Task: estimate the r²SCAN result for ThOs3P2 in P6/mmm, no. 191.
Answer: heat of formation -0.54 eV/atom

Task: estimate the PBE result for MnNiAs in F-43m, no. 216.
Answer: maximum local magnetic moment 3.50 μ_B, magnetic polarization J 1.04 T, abs((N_↑ − N_↓)/(N_↑ + N_↓)) at EF 100 % and energy of the lowest non-ferromagnetic order relative to the ferromagnetic state 198 meV per magnetic atom